Calculated properties

We ran PET-OMAD-S (machine-learned potential) on Ba2ScZrO6 (Fm-3m) and found that its K0 is 135 GPa.
We ran PBEsol on LiCdSBr (No. 156) and found that its K0 is 36 GPa.
We ran HSE06 on Ba4N2FI (No. 166) and found that its K0 is 43 GPa.
When RbKNaP (P63mc) is calculated with PET-OMAD-S (machine-learned potential), the K0 is 16 GPa.
We ran HSE06 on Zr6HfAl intermetallic (No. 187) and found that its K0 is 101 GPa.
We ran PBEsol on NaPbH (P21/m) and found that its K0 is 17 GPa.
We ran PET-MAD-S 1.6 (machine-learned potential) on BaAgZnGa2 (I-4m2) and found that its K0 is 53 GPa.
We ran HSE06 on ordered Mo0.5W0.5S3 (No. 12) and found that its K0 is 87 GPa.
When ordered Ta0.5Nb0.5As2 (No. 8) is calculated with MACE-MPA-0 (machine-learned potential), the K0 is 144 GPa.
When CsRbNa2S2 (cesium rubidium sodium sulfide) (No. 99) is calculated with PET-MAD-S 1.6 (machine-learned potential), the K0 is 23 GPa.
We ran PET-OMAD-S (machine-learned potential) on Ag3CuAl4 (P4/mmm) and found that its K0 is 107 GPa.
When PdMgSn intermetallic (No. 216) is calculated with HSE06, the K0 is 84 GPa.